Q: What does HSE06 give for hexagonal BaSrO$_2$ (P-6m2, hexagonal) (1 + 1 superlattice)?
A: The shear modulus (Hill average) is 37.20 GPa, the Young's modulus (Hill average) is 96.75 GPa, the Poisson's ratio (Hill average) is 0.300, the longitudinal speed of sound in a polycrystal is 4.768 km/s, the transverse speed of sound in a polycrystal is 2.547 km/s and the elastic Debye temperature is 319.7 K.

Q: What does PBEsol give for tetragonal IrCoGe (P4/nmm, tetragonal)?
A: The volume is 13.1 Å³ per atom.